- KZnP [P63/mmc]: a calculation of effective masses (r²SCAN on HSE06's structure, without spin-orbit coupling) direction-averaged hole mass 0.46 m₀, electron DOS mass 0.19 m₀, smallest principal value of the conduction-band effective mass tensor 0.17 m₀, electron effective mass in the heaviest direction 0.30 m₀, splitting between the lowest and next conduction bands at the conduction band minimum 0.79 eV, hole DOS mass 1.30 m₀
- ZnGa2SiN4 [Pmn21, no. 31]: r²SCAN, averaged at 300 K direction-averaged hole mass 1.41 m₀
- chalcopyrite magnesium germanium arsenide: r²SCAN+rVV10, averaged at 300 K direction-averaged hole mass 0.36 m₀
- Sn2Te3I4 [P-3m1, no. 164]: r²SCAN, averaged at 300 K direction-averaged hole mass 1.72 m₀
- CaPbBr4 [P21/c, no. 14]: r²SCAN, averaged at 300 K direction-averaged hole mass 0.90 m₀
- Ca3Mg3Ge2S8 [R3m]: a calculation of effective masses (r²SCAN on HSE06's structure, without spin-orbit coupling) direction-averaged hole mass 0.15 m₀, electron DOS mass 0.57 m₀, smallest principal value of the conduction-band effective mass tensor 0.25 m₀, electron effective mass in the heaviest direction 0.46 m₀, splitting between the lowest and next conduction bands at the conduction band minimum 0.17 eV, hole DOS mass 0.14 m₀
- CuGa4As3S2 [I-4m2, no. 119]: a calculation of effective masses (r²SCAN on HSE06's structure, without spin-orbit coupling) direction-averaged hole mass 0.86 m₀, electron DOS mass 0.08 m₀, smallest principal value of the conduction-band effective mass tensor 0.09 m₀, electron effective mass in the heaviest direction 0.11 m₀, splitting between the lowest and next conduction bands at the conduction band minimum 1.25 eV, hole DOS mass 1.72 m₀
- CdPO3 [P-31m, no. 162]: r²SCAN, averaged at 300 K direction-averaged hole mass 3.86 m₀